{"formula": "CuSiS2Se", "sg": "C2/m", "xc": "OFR2", "computed E_gap [eV]": 0.00}
{"formula": "half-Heusler TiPtGe", "sg": "F-43m", "case": "+3.6% shear strain between [001] and [110]", "xc": "MS2", "remark": "doubtful", "effective mass of electrons [m_0]": 0.62}
{"formula": "ZrNi2Hg3", "sg": "P6/mmm", "xc": "r2SCAN", "D_calc [g/cm^3]": 12.09, "mean nearest-neighbor separation [Å]": 2.730, "unit-cell edge length a [Å]": 5.535, "length of lattice vector c [Å]": 4.195, "Hg-site bond length averaged over the 8 nearest neighbours [Å]": 2.702}
{"formula": "Mn2P", "sg": "I4/mcm", "xc": "PBEsol+DMFT", "largest lasting magnetic moment of any d shell in the paramagnetic regime [μB]": 0.729, "largest equal-time local magnetic moment of any d shell [μB]": 2.076, "QP mass enhancement": 1.852}